Simulation summary

crystal; space group; case; functional; calculated band gap [eV]; experiment
trigonal GaInPAs; P3m1; under 2 GPa; HSE06+D3(BJ); 0.79; -
hexagonal cadmium selenide; -; -; HSE06@PBE; 1.30; band gap = 1.74 eV (300 K)
Hf4ZrSe10; P-3m1; -1.6% biaxial strain in the (0001) plane; GLLB-SC; 0.73; -
orthorhombic Pb5Cd3O8; Imm2; -; HSE06@PBE; 2.29; -